- Lu2CdSe4 (space group Fd-3m): r²SCAN+rVV10 formation energy -1.71 eV per atom
- orthorhombic ScTi$_4$N$_6$ (scandium titanium nitride) (space group Cmcm): HSE06 computed band gap 0.00 eV
- La4NS3 (space group Cmmm): r2SCAN average QTAIM atomic volume of La 22.2 Å³, average QTAIM atomic volume of N 18.5 Å³, average QTAIM atomic volume of S 27.8 Å³
- cubic Ni$_3$CrSe$_4$ (nickel chromium selenide) (space group P$\bar{4}$3m): r2SCAN volume dependence of the magnetic moment, ∂ln m/∂ln V 1.22, incompressibility K 48.2 GPa